Simulation summary

At the PBEsol on HSE06 geometries level, a vacancy on the Ga sublattice paired with B substituting for Ga (V(Ga)–B(Ga)) in GaN (charge -2, spin 1/2, about C1 symmetry, nucleus: Ga with 4 N at 1.93 to 1.99 Å, 1.99 Å from the atom with the most spin) shows a ⁶⁹Ga nuclear quadrupole coupling eQV_zz/h of 15.0 MHz and a Voronoi spin population of the atom of -0.003 electrons.
At the r2SCAN on HSE06 geometries level, a vacancy on the Ga sublattice (V(Ga)) in beta-Ga2O3 (charge +2, spin 3/2, on the Ga site with 4 O at a mean 1.84 Å, about C1 symmetry, nucleus: Ga with 6 O at 1.90 to 2.11 Å, 1.98 Å from the atom with the most spin) (remark: a lower, rearranged state exists; the state is in doubt; the ground state is unsure) shows a ⁶⁹Ga nuclear quadrupole coupling eQV_zz/h of 16.7 MHz and a Voronoi spin population of the atom of -0.008 electrons.
At the DD-PBE0 on HSE06 geometries level, Ir substituting for Ga (Ir(Ga)) in InGaZnO4 (P2/m) (Ga and Zn ordered in rows, charge +3, spin 1/2, about Cs symmetry, nucleus: Ga with 4 O at 1.85 to 1.94 Å, 3.24 Å from the atom with the most spin) shows a ⁶⁹Ga nuclear quadrupole coupling eQV_zz/h of 16.8 MHz and a Voronoi spin population of the atom of 0.000 electrons.